Simulation summary

Compound	Space group	Case	Functional	Remark	Substitution energy E_sub [eV]
SiO2	C2/m	Br substituting for O (site 4 of 8), 1 in 24	vdW-DF2	doubtful: it includes the strain energy of another functional's geometry	6.01
Ta3Ru4Al	R-3m	Mn atom occupying a Ta lattice site (Mn_Ta) (8-fold site), substitution level 1/12	r²SCAN	-	-1.03
15R-SiC	R3m	Zn substituting for Si (site 3 of 5), 1 in 35	r²SCAN	-	4.69
In6Ga	C2/m	Mg atom occupying an In lattice site (Mg_In) (next to 2 Ga and 10 In), substitution level 1/24	WC	doubtful: it includes the strain energy of another functional's geometry	-0.21
NbPt2	Immm	Pb atom occupying a Nb lattice site (Pb_Nb), substitution level 1/9	PET-MAD-S 1.6 (machine-learned potential)	-	2.58
rhombohedral lanthanum aluminate	-	Ga atom occupying an Al lattice site (Ga_Al), substitution level 1/8	HSE	doubtful: it includes the strain energy of another functional's geometry	3.37
Sc2Si3	Fdd2	Zr substituting for Sc, 1 in 12	TM	doubtful: it includes the strain energy of another functional's geometry	-0.24
Ir3Si	I4/mcm	In atom occupying an Ir lattice site (In_Ir) (13-fold site), substitution level 1/24	r²SCAN	-	1.20
manganese aluminum boride MAB phase	-	Cr atom occupying an Al lattice site (Cr_Al), substitution level 1/5	r²SCAN	-	0.84
PtPd3	P-6m2	Ir atom occupying a Pt lattice site (Ir_Pt), substitution level 1/9	GGA-PBEsol	-	0.37
orthorhombic perovskite strontium hafnate	Pnma	Mg atom occupying a Hf lattice site (Mg_Hf), substitution level 1/8	HSE	-	8.95
SrMg6Zn4	P-6m2	Pb substituting for Mg (12-fold site), 1 in 18	r²SCAN	-	0.01
Ba3In2Sn3	P21/m	Bi atom occupying a Sn lattice site (Bi_Sn) (9-fold site), substitution level 1/12	r²SCAN+rVV10+SOC	doubtful: it includes the strain energy of another functional's geometry	-0.27
InSb2O4Br	P4/mmm	I atom occupying a Br lattice site (I_Br), substitution level 1/4	MACE-MPA-0 (machine-learned potential)	-	0.65
MnFe3B4	Pmm2	Zn substituting for Fe (site 3 of 3), 1 in 12	r²SCAN	doubtful	2.22
Co3Si	P63/mmc	Ru atom occupying a Si lattice site (Ru_Si), substitution level 1/6	OFR2	doubtful: it includes the strain energy of another functional's geometry	1.82